| compound | symmetry | functional | result |
|---|---|---|---|
| carborundum | R3m | r2SCAN+rVV10 | magnetic moment per atom 0.00 Bohr magnetons per atom |
| (011) Cs6TlPb5Br18 surface | P-1 | r2SCAN+rVV10 | E_surf 0.23 J/m² |
| In3GaN4 | Pmn21 | r²SCAN | formation energy per atom -0.22 eV/atom |
| LiGeB6 | Cmce | r²SCAN | bulk modulus 161 GPa |